{"compound": "4H-SiC", "space_group": "P63mc", "system": "P on Si's site next to interstitial C, 4H polytype, charge +1, spin 1, on the hexagonal site of Si, about Cs symmetry, nucleus: Si with 4 C at 1.79 to 1.88 Å, 1.79 Å from the atom with the most spin, mean of 2 alike", "method": "DD-PBE0 on HSE06 geometries", "N↑ − N↓ in the atom's Voronoi cell [electrons]": 0.050}
{"compound": "sinoite (Si₂N₂O)", "system": "silicon vacancy (V_Si), charge +1, spin 1/2, about C1 symmetry, nucleus: Si with 1 O at 1.62 Å and 3 N at 1.71 to 1.74 Å, 3.49 Å from the atom with the most spin", "method": "DD-PBE0 on HSE06 geometries", "remark": "the state is in doubt", "N↑ − N↓ in the atom's Voronoi cell [electrons]": 0.001}
{"compound": "monoclinic HfO₂", "space_group": "P2₁/c", "system": "lithium at an interstitial site (Liᵢ), charge 0, spin 1/2, about C1 symmetry, nucleus: Hf with 7 O at 2.07 to 2.25 Å, 3.22 Å from the atom with the most spin", "method": "PBEsol on HSE06 geometries", "remark": "this charge is never the stable one", "N↑ − N↓ in the atom's Voronoi cell [electrons]": 0.138}
{"compound": "Si", "system": "boron at an interstitial site (Bᵢ), charge 0, spin 1/2, about Cs symmetry, nucleus: Si with 4 Si at 2.32 to 2.35 Å, 6.67 Å from the atom with the most spin", "method": "HSE06 hybrid DFT", "remark": "this charge is never the stable one", "N↑ − N↓ in the atom's Voronoi cell [electrons]": 0.021, "s contribution to the site's PAW-sphere spin magnetisation [electrons]": 0.002, "site-projected net spin of p character (PAW sphere) [electrons]": 0.004, "d-orbital spin population in the atom's PAW sphere [electrons]": 0.002}
{"compound": "ordered Hf₀.₅Zr₀.₅O₂", "space_group": "Pc", "system": "hafnium vacancy (V_Hf), polar orthorhombic phase, Hf and Zr in alternate (001) planes, charge -1, spin 1/2, about C1 symmetry, nucleus: Zr with 7 O at 2.04 to 2.29 Å, 5.12 Å from the atom with the most spin", "method": "DD-PBE0 on HSE06 geometries", "remark": "the state is in doubt", "N↑ − N↓ in the atom's Voronoi cell [electrons]": 0.000}
{"compound": "beta-Si3N4", "space_group": "P63/m", "system": "C on N's site next to a vacancy of N, charge +1, spin 1/2, on the N site with 3 Si at a mean 1.74 Å and the N site with 3 Si at a mean 1.74 Å, about C1 symmetry, nucleus: Si with 2 N at 1.74 Å and 1 C at 1.85 Å, 1.85 Å from the atom with the most spin", "method": "DD-PBE0 on HSE06 geometries", "remark": "this charge is never the stable one", "N↑ − N↓ in the atom's Voronoi cell [electrons]": 0.005}
{"compound": "α-quartz SiO2", "space_group": "P3221", "system": "As on Si's site next to interstitial O, charge 0, spin 1/2, about C1 symmetry, nucleus: Si with 4 O at 1.60 to 1.61 Å, 3.57 Å from the atom with the most spin", "method": "PBEsol on HSE06 geometries", "N↑ − N↓ in the atom's Voronoi cell [electrons]": 0.001}
{"compound": "zinc-blende Si₀.₅Ge₀.₅", "system": "carbon at an interstitial site (Cᵢ), an ordered alloy, charge -1, spin 1/2, about Cs symmetry, nucleus: Si with 4 Ge at 2.40 to 2.49 Å, 5.86 Å from the atom with the most spin", "method": "HSE06 hybrid DFT", "N↑ − N↓ in the atom's Voronoi cell [electrons]": 0.047, "s contribution to the site's PAW-sphere spin magnetisation [electrons]": 0.008, "site-projected net spin of p character (PAW sphere) [electrons]": 0.015}
{"compound": "ZrSiO4", "space_group": "I41/amd", "system": "vacancy of Zr, charge +1, spin 1/2, about C1 symmetry, nucleus: Si with 4 O at 1.62 to 1.63 Å, 3.47 Å from the atom with the most spin", "method": "DD-PBE0 on HSE06 geometries", "remark": "the state is in doubt", "N↑ − N↓ in the atom's Voronoi cell [electrons]": 0.000}
{"compound": "monoclinic ZrO2", "space_group": "P21/c", "system": "Cl on O's site next to a vacancy of O, charge -2, spin 1/2, on the O site with 4 Zr at a mean 2.21 Å and the O site with 3 Zr at a mean 2.09 Å, about C1 symmetry, nucleus: Zr with 6 O at 2.06 to 2.26 Å, 3.47 Å from the atom with the most spin", "method": "PBEsol on HSE06 geometries", "N↑ − N↓ in the atom's Voronoi cell [electrons]": 0.082}
{"compound": "ZnO", "system": "gold at the zinc position (Au_Zn), charge 0, spin 1/2, about Cs symmetry, nucleus: Au with 3 O at 2.04 to 2.25 Å, part of the defect and with the most spin", "method": "DD-PBE0 on HSE06 geometries", "N↑ − N↓ in the atom's Voronoi cell [electrons]": 0.475}
{"compound": "cassiterite (SnO₂)", "system": "oxygen vacancy (V_O), charge +1, spin 1/2, about C2v symmetry, nucleus: Sn with 6 O at 2.05 to 2.09 Å, 3.7 Å from the atom with the most spin, mean of 4 alike", "method": "r2SCAN on HSE06 geometries", "N↑ − N↓ in the atom's Voronoi cell [electrons]": 0.005}